Calculated properties

According to DD-PBE0 on HSE06 geometries, the N-Nb pair (N$_{\mathrm{O}}$–Nb$_{\mathrm{Hf}}$) in monoclinic hafnium dioxide (P2$_{1}$/c, No. 14) (charge -1, spin 1/2, on the O site with 4 Hf at a mean 2.20 Å, about C1 symmetry, nucleus: O with 3 Hf at 2.14 to 2.21 Å and 1 Nb at 2.19 Å, 2.19 Å from the atom with the most spin) has a ¹⁷O Fermi contact term of 0.68 MHz, a uniaxial hyperfine constant b of the oxygen-17 nucleus (A∥ = a + 2b) of -4.35 MHz, a ¹⁷O quadrupole coupling constant of -1.36 MHz and an atomic spin population (Voronoi partitioning) of 0.037 electrons.

At the r²SCAN on HSE06 geometries level, the Nb-Si pair (Nb$_{\mathrm{Zr}}$–Si$_{\mathrm{Zr}}$) in baddeleyite (zirconium oxide) (charge -1, spin 1, about C1 symmetry, nucleus: O with 3 Zr at 2.13 to 2.25 Å and 1 Nb at 2.21 Å, 2.21 Å from the atom with the most spin) (remark: in a test radical the isotropic part was over 25% off the all-electron value) shows a ¹⁷O Fermi contact term of -0.82 MHz and a uniaxial hyperfine constant b of the oxygen-17 nucleus (A∥ = a + 2b) of 1.36 MHz.